| Compound | Space group | System | Theory | Remark | Result |
|---|---|---|---|---|---|
| Ag4Al | Immm | - | DFT (r2SCAN) | - | density of states within about 0.2 eV of the Fermi level 0.232 states/eV per atom; shear modulus (Hill average) 29.87 GPa; Young's modulus (Hill average) 81.98 GPa; Poisson's ratio (Hill average) 0.372; longitudinal speed of sound in a polycrystal 4.028 km/s; transverse speed of sound in a polycrystal 1.816 km/s |
| ordered BaAgAs₀.₅P₀.₅ | P6̄m2, No. 187 | - | DFT (PBEsol) | doubtful: it relaxed to a cell whose proportions differ from the given one's by over 8% | volume 25.9 Å³/atom |
| TiPdGe | P6̄2m, No. 189 | +1% uniaxial strain along [11-20] | rev-vdW-DF2 | - | density of states within about 0.2 eV of the Fermi level 0.510 states/eV per atom; energy relative to the unstrained cell 0.548 meV/atom; uniaxial stress, positive in tension 1.349 GPa |
| SrThBr₆ | R3̄, No. 148 | +1% biaxial strain in the (0001) plane | DFT (PBEsol) | - | energy relative to the unstrained cell 0.316 meV/atom; mean in-plane stress, positive in tension 0.132 GPa |
| TeSeO₄ | C222₁, No. 20 | - | DFT (PBEsol) | doubtful: the cell and its end members may not have kept one structure | energy of mixing from TeO2 and SeO2 in the P41212 structure 11.01 meV/atom |
| YScV₂O₈ | I4̄, No. 82 | - | DFT (PBEsol) | - | static dielectric constant 21.3 |
| MnNiPtAl | F4̄3m, No. 216 | - | DFT (r2SCAN) | - | net magnetic moment 1.18 μB/atom |
| ZnLa3O | Pm-3m | - | DFT (PBEsol) | - | formation energy -1.28 eV/atom |
| CuIn₂SnBi | P3m1, No. 156 | - | DFT (r2SCAN) | without LO-TO splitting | highest zone-center phonon frequency 161 cm-1 |
| ordered Ba₀.₇₅Ca₀.₂₅Se | Cmmm, No. 65 | - | hybrid DFT (HSE06) | - | formation energy -2.23 eV/atom |
| ordered Sc₀.₅Ga₀.₂₅Al₀.₂₅N | P4/mmm, No. 123 | -2.4% biaxial strain in the (001) plane | PET-OMat-S+D3(BJ) (machine-learned potential) | - | volume 9.9 Å³/atom |
| MgMn₃STe₃ | C2, No. 5 | - | DFT (r2SCAN) | - | transverse speed of sound in a polycrystal 1.838 km/s; elastic Debye temperature 200.0 K |
| YNiHgSi₂ | I4̄m2, No. 119 | - | SOGGA | - | formation energy -0.53 eV/atom |
| ordered Cd₀.₂₅Hg₀.₃₇₅Zn₀.₃₇₅Te | P3m1, No. 156 | - | DFT (PBEsol) | - | formation energy -0.27 eV/atom |
| MgSiPAs | I2₁2₁2₁, No. 24 | - | hybrid DFT (HSE06) | - | calculated band gap 1.91 eV |
| BeCdSSe | Pmm2 | - | vdW-DF3-opt1 | - | hole mass (harmonic mean over directions) 0.350 m_e |